Computed values

Task: estimate the r²SCAN-L result for SiPN3 (Pmn21) (element: P).
Answer: ⟨σ_iso⟩ of ³¹P 331 ppm and spread of ³¹P isotropic shieldings across sites 0 ppm